Calculated properties

Crystal	Space group	System	Method	Remark	Result
an isolated pair of neutral Rh and Ta atoms	-	lowest electronic state found, relative to the separate atoms	scalar-relativistic ωB97M-V	not checked against measurements; lacks spin-orbit coupling, which matters here	potential energy of interaction with the atoms 1.1 Å apart 131.7 eV; potential energy of interaction with the atoms 1.2 Å apart 78.53 eV; potential energy of interaction with the atoms 1.3 Å apart 45.67 eV; potential energy of interaction with the atoms 1.4 Å apart 25.30 eV; potential energy of interaction with the atoms 1.5 Å apart 12.81 eV; potential energy of interaction with the atoms 1.6 Å apart 5.285 eV
InGaZnO4 (indium gallium zinc oxide)	P2/m, No. 10	Al on the Ga site next to a vacant Zn site, Ga and Zn ordered in rows, charge -1, spin 1/2, about C1 symmetry, nucleus: O with 3 In at 2.09 to 2.10 Å, 3.07 Å from the atom with the most spin	PBEsol on HSE06 geometries	this charge is never the stable one	isotropic ¹⁷O hyperfine constant A_iso -12.5 MHz; electron–nuclear dipolar coupling constant T for ¹⁷O (A∥ = A_iso + 2T) -18.7 MHz; ¹⁷O quadrupole coupling constant 1.79 MHz; spin-up minus spin-down electron count in the atom's Voronoi cell 0.124 electrons
gaseous MnO	-	name: manganese monoxide	ωB97M-V//ωB97X-D3(BJ)	-	Mn 4s contribution to the orbital occupied by the extra electron at the optimized anion geometry 77 %; proportion of the added electron's orbital lying outside the occupied shells of the free atoms at the optimized anion geometry 17 %; root-mean-square orbital radius r_rms of the excess electron (relaxed anion) 2.2 Å
Mo (single atom) / free-standing pristine 1L GaS	-	-	RPBE on r2SCAN+rVV10 geometries	the same calculation in r2SCAN+rVV10 missed its lab check; the top is a crossing of two electronic states; the highest hop lies on one face, not in the crossing	energy of the transition state for crossing the sheet, with the free atom as zero 0.12 eV
monoclinic HfO2	P21/c	interstitial Ru	r2SCAN with HSE06 band edges	a lower state may be missing; such peaks were too low in GaN	emission peak energy for radiative electron capture in charge state +2 0.98 eV
amorphous MoO3 with 4.1 OH/nm² (model of the native oxide on Mo)	-	tetraisopropoxohafnium adsorbed, A = 1.46 nm², P = 10 Pa	transition-state theory on optB88-vdW//r2SCAN+rVV10	not checked against measurements; includes a rearrangement of the surface; one patch of a glass that a learned potential made	log10 of the equilibrium fractional coverage of the molecular (non-dissociated) precursor state at 250 °C, ignoring its reactions 0.0
5-layer stack of WSe2 in AbA CaC BcB AbA BaB stacking	-	site letters run upward through the stack, cations lowercase and anions uppercase	rev-vdW-DF2 with spin-orbit coupling	not checked against measurements	change in average atomic-site electrostatic potential from layer 1 to layer 2 (numbered from the bottom up) 61.3 mV; change in average atomic-site electrostatic potential from layer 2 to layer 3 (numbered from the bottom up) 53.0 mV; change in average atomic-site electrostatic potential from layer 3 to layer 4 (numbered from the bottom up) 51.6 mV; change in average atomic-site electrostatic potential from layer 4 to layer 5 (numbered from the bottom up) -8.8 mV
surface reaction AlH3F(ads) + RuF4(ads) → RuHF4(ads) + AlH2F(ads) on Ru(0001)	-	-	harmonic transition-state theory on RPBE//rev-vdW-DF2	only an estimate, as no saddle converged	log10 of the forward rate constant in s⁻¹ at 200 °C, per site at unit coverages -6.6; log10 of the forward rate constant in s⁻¹ at 300 °C, per site at unit coverages -3.3; log10 of the forward rate constant in s⁻¹ at 400 °C, per site at unit coverages -1.0; log10 of the backward rate constant in site⁻¹ s⁻¹ at 300 °C and unit coverages -1.0
CoF2* on Co(0001)	-	-	detailed balance with unit sticking on rev-vdW-DF2	this method missed its lab check on binding energies	log10 of the thermal desorption rate constant k_des in s⁻¹ at 200 °C -12.0; log10 of the thermal desorption rate constant k_des in s⁻¹ at 300 °C -7.0; log10 of the thermal desorption rate constant k_des in s⁻¹ at 400 °C -3.5
Cl-covered Si(001)-2×1 with rebonded SB steps	-	reaction SiCl2(g) + Cl* → SiCl3* (insertion in a surface bond) at a surface Si atom that is rebonded to a step, slab model with a 4.73 nm² lateral cell	transition-state theory on r2SCAN+rVV10	not checked against measurements	log10[k(800 °C)/s⁻¹], starting from the adsorbed state 9.8; log10[k(1000 °C)/s⁻¹], starting from the adsorbed state 10.3
gas-phase adduct of Pt(CH3)2 with NH3 preceding oxidative addition to form PtH(CH3)2(NH2)	-	singlet spin state	ωB97X-D3(BJ)	-	entropy relative to the separated reactants at 298 K and 1 bar -135.3 J/(mol K); overall charge on the first reactant's atoms by Hirshfeld (stockholder) partitioning -0.21 e
beta-Si3N4	-	C on the N site next to a vacant N site, charge -1, spin 1/2, on the N site with 3 Si at a mean 1.73 Å and the N site with 3 Si at a mean 1.74 Å, about Cs symmetry, nucleus: N with 3 Si at 1.72 to 1.75 Å, 1.75 Å from the atom with the most spin, mean of 2 alike	DFT-HSE06	-	isotropic hyperfine parameter A_iso of ¹⁴N 13.2 MHz; nitrogen-14 anisotropic hyperfine parameter (A∥ − a)/2 1.88 MHz; quadrupolar coupling constant CQ for nitrogen-14 -2.44 MHz; quadrupolar asymmetry parameter ηQ 0.11; spin-up minus spin-down electron count in the atom's Voronoi cell 0.037 electrons; site-projected net spin of s character (PAW sphere) 0.004 electrons
PH3* on Ir(111)	-	-	optB88-vdW//rev-vdW-DF2	the same calculation in rev-vdW-DF2 missed its lab check; some starts fell apart, so it may be short-lived	adsorbate binding energy (negative = attractive) -1.88 eV
gas-phase dissociative ionization e⁻ + TiCl(OMe)3 → Ti(OMe)3 + Cl⁺ + 2 e⁻	-	-	B2GP-PLYP-D3(BJ)//ωB97X-D3(BJ)	not checked against measurements	thermochemical reaction threshold ΔE(0 K) 17.30 eV
EtOH adsorbed on bare NiAl(110)	-	adsorbed without dissociation, 1.08/nm²	r2SCAN+rVV10	-	net QTAIM charge of the adsorbate -0.10 e; adsorption-induced work function change -1.23 eV
rutile-phase TiO2 containing 2 Al in place of Ti and 1 vacant O site per 16 formula units	-	most stable configuration found, (100)-oriented film, +2% in-plane biaxial strain, P1 symmetry	r2SCAN+rVV10	not checked against measurements; the rutile cell can't hold a distortion that may lower it	strain energy relative to the unstrained cell 24.4 meV per formula unit; mean in-plane stress (positive for tension) 6.2 GPa
amorphous In-Zn oxide (In:Zn = 1:3)	-	O atom (bonded to 2 In and 2 Zn; 2.94 Å from the defect) at interstitial H (charge -1; as H on metal; nearest metals Zn at 1.6 Å, Zn at 1.9 Å, In at 2.7 Å, Zn at 2.9 Å and Zn at 2.9 Å)	DFT-r2SCAN	not checked against measurements; a learned potential made the glass; usually not the lowest form at this charge; includes a lasting rearrangement of the glass; without the cell's charged background, about 0.2 eV higher per unit of positive charge; with the core hole its sign may differ	O 1s XPS binding energy shift (initial-state approximation) referenced to the mean of all O sites in the defect-free film -0.25 eV; O 1s BE shift (initial state only, same atom, defective minus pristine) -0.18 eV
*MoOF4 → *MoOF3 + *F over Mo(111)	-	-	RPBE//rev-vdW-DF2	this method puts whole depositions too far uphill	ΔrE for separately adsorbed species -1.23 eV
HfCp(NMe2)3 adsorbed on α-cristobalite SiO2(101) with 4.9 Si-CH3 per nm²	-	coverage 0.61 per nm², intact	r2SCAN+rVV10	-	deformation energy of the substrate 0.05 eV; E_def(adsorbate) 0.02 eV; E_int between the deformed adsorbate and surface -0.69 eV; dispersion component of the adsorption energy from the nonlocal correlation functional -0.52 eV
gaseous HfCpMe	-	name: (cyclopentadienyl)(methyl)hafnium	B2GP-PLYP-D3(BJ)//ωB97X-D3(BJ)	-	ΔE(singlet → triplet) excluding zero-point energy 0.14 eV
baddeleyite (ZrO2)	-	Mg on the Zr site, charge state -2, free-carrier scattering neglected, defect concentration 1 × 10²⁰ cm⁻³, T = 300 K, RTA	r2SCAN + T-matrix and Boltzmann transport	this method missed its lab check on dopants that give free carriers; the defect's scattering is probably a little low; the host's anharmonic force constants fit less well than usual	cut-off frequency below which phonon modes account for 50% of the lattice heat conduction 2.8 THz; phonon mean free path Λ corresponding to a normalized cumulative thermal conductivity of 50% 22 nm
YCuP2	P4/nmm	r2SCAN structure	LAK + Boltzmann transport with a constant mean free path	not checked against measurements	Δρ⊥/ρ0 (orbital, averaged over three axes, Bλ = 100 T·nm) 0.70 %; Δρ⊥/ρ0 (orbital, averaged over three axes, Bλ = 1000 T·nm) 40 %; orbital Δρ/ρ (B ∥ I, three-axis average, Bℓ = 100 T nm) 0.098 %; orbital Δρ/ρ (B ∥ I, three-axis average, Bℓ = 1000 T nm) 1.6 %
zb-Ga0.75Sc0.25N:Y with Y on 2.08% of cation sites	-	fully relaxed, single Ga35Sc12YN48 SQS	DFT (LDA)	not checked against measurements	unit-cell dimension a 4.559 Å
amorphous Ga-Zn mixed oxide with a molar Ga-to-Zn ratio of 1:2	-	Zn atom (neighbours O at 1.95, 2.04, 2.06 and 2.08 Å; nearest metal Zn at 2.92 Å; 4.07 Å from the defect) at an O vacancy holding one H (charge 0; as H on metal; the missing O was bonded to 4 Zn; nearest metals Zn at 1.7 Å, Zn at 2.0 Å, Zn at 2.3 Å, Zn at 2.7 Å and Zn at 3.2 Å)	DFT-r2SCAN	not checked against measurements; a learned potential made the glass; it may ionize in a larger cell; the isotropic part lacks core polarization; this form is never the stable one in HSE06	isotropic ⁶⁷Zn hyperfine coupling constant 8.1 MHz; principal ⁶⁷Zn HFCC (smallest in magnitude) 4.8 MHz; principal ⁶⁷Zn hyperfine coupling constant of intermediate magnitude 8.1 MHz; ⁶⁷Zn HFC tensor principal value of greatest magnitude 11.3 MHz